DFT results

AlB2-type tantalum diboride by LDA → density of states within about 0.4 eV of the Fermi level 0.330 states/eV per atom
Y3RhAl3Sn2 [P31m], neutral Y interstitial, 27-atom cell by r2SCAN (remark: doubtful: a label or description may not fit the structure that was computed) → density of states within about 0.4 eV of the Fermi level 0.453 states/eV per atom
CaNi4Al8 [No. 12], neutral Va_{Ni} defect, periodic cell with 26 atoms by r2SCAN → density of states within about 0.4 eV of the Fermi level 0.335 states/eV per atom
MgYCu2 [No. 225], Pd_{Cu} defect, doped with 3.12% palladium by PBEsol → density of states within about 0.4 eV of the Fermi level 0.633 states/eV per atom
Y6Sb5Se [No. 12] by PBEsol → density of states within about 0.4 eV of the Fermi level 0.211 states/eV per atom, shear modulus (Hill average) 40.56 GPa, Young's modulus (Hill average) 101.5 GPa, Poisson's ratio (Hill average) 0.251, longitudinal speed of sound in a polycrystal 4.473 km/s, transverse speed of sound in a polycrystal 2.579 km/s
Zr2AgIn [No. 139] by r2SCAN+SOC → density of states within about 0.4 eV of the Fermi level 0.908 states/eV per atom
La3Zn2Ga [No. 65], neutral Va_{La} defect (next to 4 Ga and 4 Zn), periodic cell with 24 atoms by PBEsol → density of states within about 0.4 eV of the Fermi level 1.028 states/eV per atom
In5N3P2 [No. 8] by r2SCAN → density of states within about 0.4 eV of the Fermi level 0.075 states/eV per atom